Computed values

| Compound | Space group | Case | Functional | Remark | Result | experimental value |
|---|---|---|---|---|---|---|
| Ta2NbVN4 | Cm | neutral V-on-Ta antisite (site 1 of 2), 24-atom cell | PBE | - | avg. 1NN radial relaxation around the defect (+ outward, − inward) -0.022 Å; maximum host-atom displacement Δr_max 0.036 Å | - |
| orthorhombic ScAlPAs(100) surface | Pmn21 | 6.1 Å slab | HSEsol | - | VBM depth below vacuum 5.1 eV | - |
| trigonal lutetium fluoride (LuF3) | P-3m1 | (10-10) surface, 6.7 Å slab | PBE | - | VBM depth below vacuum 8.9 eV | - |
| hexagonal Co2Pd | P-6m2 | Au atom occupying a Pd lattice site (Au_Pd), 25% Au substitution | r²SCAN | - | electronic density of states near the Fermi level (within about 0.4 eV) 0.804 states/eV per atom; spin polarisation near the Fermi level -68.34 %; total spin moment ms of the cell 16.39 μ_B; highest spin moment of any atom 2.188 μ_B | - |
| corundum-type In2O3 | R-3c | - | RPBE | doubtful: it includes the strain energy of another functional's geometry | formation enthalpy -1.4 eV/atom | formation enthalpy -925.92 kJ/mol (α, 298 K) |
| orthorhombic Hf2CN(010) surface | Pmmn | 9.1 Å slab | LDA | - | work function φ 3.0 eV | - |
| Ir3Pt | Pmmn | (010) surface, 3.8 Å film | PBEsol | - | surface energy per unit area 3.0 J/m² | - |
| rutile-type iridium oxide | - | F atom occupying an O lattice site (F_O), 1 in every 16 substituted | LDA | doubtful: it includes the strain energy of another functional's geometry | substitution energy 0.8 eV | - |
| tetragonal ordered In0.5Ga0.5As | P-4m2 | neutral As interstitial (As_i), 24-site supercell | PBEsol | - | maximum host-atom displacement Δr_max 1.347 Å | - |
| Si3C2Ge | I-4m2 | (100) surface, 4.9 Å film | PBEsol | - | surface energy per unit area 1.6 J/m² | - |
| monoclinic Rb4Pd3Ni3S8 | C2 | Ga atom occupying a Ni lattice site (Ga_Ni) (site 3 of 3), 1 in every 6 substituted | PBEsol | - | total spin moment ms of the cell 0.994 μ_B; highest spin moment of any atom 0.590 μ_B | - |
| Li2TaSbO6 | R-3 | (11-20) surface, 10.4 Å film | PW91 | doubtful: it includes the strain energy of another functional's geometry | surface energy per unit area 1.3 J/m² | - |